Computed values

1. TiRhAs [F4̄3m], (110) facet, 8.2-Å-thick slab: N12-SX calculated bandgap 0.65 eV
2. TaSi₂C₃ [Cmc2₁]: DFT (PBEsol) V/N 11.2 Å³/atom
3. PtNi2Cu3Al6 [P4mm], Ag substituting for Ni (site 1 of 2), 1 in 8: HISS density of states N(E) averaged over approximately E_F ± 0.4 eV 0.167 states/eV per atom
4. CrPO₄F [C2/c], neutral P interstitial, 28 atoms/cell: HSE06 hybrid DFT calculated widest gap in the density of states around E_F 3.105 eV, calculated electronic gap between occupied and empty levels 3.105 eV, net spin magnetization integrated over the cell 13 Bohr magnetons, maximum local spin moment 3.720 Bohr magnetons
5. In8Sn [I4/mmm], (110) surface, 6.8 Å film: DFT (PBEsol) (remark: doubtful) density of states N(E) averaged over approximately E_F ± 0.2 eV 0.396 states/eV per atom
6. BaAgCuSb₂ [P4/nmm], neutral Sb vacancy (5-fold site), 30-atom cell, chemical potentials of the pure elements: r2SCAN+SOC (remark: doubtful: it includes the strain energy of another functional's geometry) defect formation energy 2.32 eV
7. Ni6CuIn5 [P-6m2], Ga substituting for In (site 2 of 4), 1 in 15: r2SCAN+rVV10 density of states N(E) averaged over approximately E_F ± 0.4 eV 0.511 states/eV per atom
8. CrIn₂Se₄ [Imma], neutral In antisite on the Se site (next to 2 Cr and 2 In), 28 atoms/cell: HSE12s net spin magnetization integrated over the cell 14.68 Bohr magnetons, maximum local spin moment 3.621 Bohr magnetons